Computed values

| formula | space group | system | theory | result |
|---|---|---|---|---|
| trigonal AgPt | P-3m1 | - | r2SCAN | mean density of states in a window of roughly ±0.2 eV centred on E_F 0.563 states/eV per atom; average v_F 6.344 10⁵ m/s |
| (0001) rhombohedral NiPd3Sb8 surface | R-3 | film 7.4 angstroms in thickness | LDA | mean density of states in a window of roughly ±0.2 eV centred on E_F 0.696 states/eV per atom |